Simulation summary

Crystal & Space group & Method & Modulus of elasticity in shear [GPa] & Young's modulus [GPa] \\
\hline
K3Ta3O6(BO3)2 & P-62m & DFT (PBE) & 60 & 160 \\